Calculated properties

crystal	space group	system	functional	remark	result
hexagonal Ru (ruthenium)	P6_3/mmc	free-standing (11-20) nanofilm (thickness 0.68 nm), slab of 5 atomic layers, ordered O adlayer (5 atoms/nm²) on the top surface, 300 K, transport along [1-100]	r2SCAN	not checked against measurements; magnetic here, unlike the bulk, perhaps spuriously; functionals differ widely on its moments	ballistic conductance per unit width 4.08 G₀/nm; ballistic electrical conductance divided by cross-section area 0.467 ×10¹⁵ S/m²; ballistic conductance per unit area normalised by its bulk value 0.332; relative conductivity σ/σ_bulk (constant-τ approximation, same τ for both) 0.0832; relative contribution of the majority spin channel to the total ballistic conductance 52 %; G_bal/G_bal,clean along the same crystal direction 0.673
a single Co adatom on bare NiAl(110)	-	-	rev-vdW-DF2	the same calculation in r2SCAN+rVV10 missed its lab check on barriers	lowest-barrier direction's hop activation energy 0.484 eV
hexagonal TaN (tantalum nitride)	P-6m2	vacancy-mediated In diffusion, substitutional on the N site, paired with V_N	RPBE on r²SCAN geometries	the same calculation in r2SCAN missed its lab check; may not be converged with the cell's size; a structure wasn't relaxed in its final electronic state	diffusion activation energy at constant vacancy concentration 2.90 eV
a-HfO2 (6.7 F/nm²)	-	F atom (bonded to Hf of the surface) of intact adsorbed ClF3, adsorbate coverage of 0.84 per nm²	PBEsol ΔSCF on r²SCAN+rVV10 geometries	not checked against measurements; one small patch, and a learned potential made the glass; the surface is metastable, as it has a lower form; partly dissociated, with a bond stretched by over 18%; at best metastable, as a reacted form is lower	E_B(F 1s) − E_B(F 1s of gaseous ClF3, site bonded to Cl at 1.71 Å) -2.74 eV
prereaction complex for gas-phase formation of Hf(CH3CH2O)Cl3 and HCl from HfCl4 and CH3CH2OH by protonolysis	-	spin singlet	PBE0-D3(BJ)//ωB97X-D3(BJ)	not checked against measurements	enthalpy relative to the separated reactants at 298 K -80.4 kJ mol⁻¹
4H-silicon carbide	P6_3mc	Al–Al complex (Al_Si–Al_Si), ground-state configuration in each charge state	HSE06	not checked against measurements	Ω_rel for q = -1 with E_F at the valence-band maximum 7.4 Å^3; relaxation volume of the defect with charge -1, electron chemical potential at the CBM 7.0 Å^3; strain derivative of the defect formation energy, dE_f/dε, for biaxial tension in the (001) plane, q = -1, E_F at the VBM -120 meV/%; dE_f/dε for uniaxial stress ∥ [100] (ε > 0 in tension, q = -1, E_F = E_VBM, min. over orientations) -81 meV/%; maximum strain derivative of the defect formation energy over orientations, uniaxial tension along [100], charge state -1, Fermi level at the VBM 20 meV/%
gaseous IrH(Me-amd)(OH)(CO)	-	Me-amd: N,N'-dimethylacetamidinate	ωB97X-D3(BJ)	-	permanent dipole moment 4.00 D
second transition state in the aqueous oxidation of the Si-P bond of SiH2(OH)-PH2 (a cluster model of phosphorus-doped silicon) by peracetic acid with HF	-	3 further explicit waters, etchant at 1 mol/L, its parts already together, multistep oxidation; at this point: P-O forms, Si-P breaks, O-O breaks and 2 H transfers	B3LYP-D4/C-PCM	-	silicon–phosphorus separation along the bond to the leaving group 2.366 Å; absolute value of the imaginary frequency 284 cm⁻¹
CCHCHC/MoSi2(10-11) (hexagonal phase, Si termination)	-	-	RPBE//rev-vdW-DF2	the same calculation in rev-vdW-DF2 missed its lab check	formation energy with CH4(g) and H2(g) as reference states 6.31 eV
the gas-phase protolysis Sn(CH3)2(NH2)2 + NH3 → Sn(CH3)(NH2)3 + CH4	-	-	r²SCAN-D4//ωB97X-D3(BJ)	-	Δ_rH(298 K) -27.0 kJ mol⁻¹
non-crystalline In–Ga–Zn oxide with [In]:[Ga]:[Zn] = 2:1:2	-	Zn atom (neighbours O at 1.96, 1.98, 2.09, 2.13 and 2.17 Å; nearest metal In at 2.85 Å), pristine, quenched model 7	LAK ΔSCF on r²SCAN geometries	not checked against measurements; a learned potential made the glass	zinc 2p core-level binding energy minus its mean value in the film without defects -0.35 eV
cubic Al4Sb3As	P-43m	substitutional Te impurity at the Sb site (Te_Sb), alloy with an ordered atomic arrangement	DD-RSH-CAM	this method missed its lab check	most positive thermodynamically stable charge state 1 e; minimum stable charge state 0.00 e
gaseous AlCl2(hfac)	-	name: dichloro(hexafluoroacetylacetonato)aluminium	binary-encounter-Bethe (BEB) theory on Hartree-Fock orbitals with an ωB97M-V threshold	this method missed its lab check	total electron ionization (EI) cross-section maximum 21.8 Å²
reaction Ir(C2H4)2(Cp)* → Ir(cyclo[CCHCHCHCH])(C2H4)2* + H* on Ir(111) precovered with 1.9 (Cp) per nm²	-	supercell area of 1.61 nm²	r²SCAN+rVV10//rev-vdW-DF2	the same calculation in rev-vdW-DF2 missed its lab check on clean surfaces' barriers; the layer has a lower arrangement that the search missed; the barrier may be too high, as the path starts above the reactants' lowest state; any barrier to entering the layer is left out	apparent activation energy relative to the gas-phase reactant -0.87 eV
pristine m-ZrO2(-111)	-	ordered monolayer of the carboxylic acid C7H5F9O2 (R-COOH → RCOO* + H*, R = 1H,1H,2H,2H-perfluorohexyl, H* on a surface anion), 3.38 molecules/nm², 3 per cell	BEEF-vdW on rev-vdW-DF2 geometries	not checked against measurements	grafting energy per molecule from the vapour onto the ungrafted surface (favourable when negative) -2.24 eV
a-InGaO (In:Ga = 2:1)	-	Ga atom (bonded to 4 O; to 5 O without the defect; 3.99 Å from the defect) at an O vacancy holding one H (charge -1; as H on metal; the missing O was bonded to 1 In and 2 Ga; nearest metals Ga at 1.7 Å, Ga at 1.9 Å, In at 1.9 Å, In at 3.2 Å and In at 3.3 Å)	r2SCAN	such values missed their lab check; a learned potential made the glass; it may ionize in a larger cell; metals trap two of the electrons, and in HSE06 such forms are almost never as stable as charge +1	⁷¹Ga C_Q -15.3 MHz; η_Q 0.49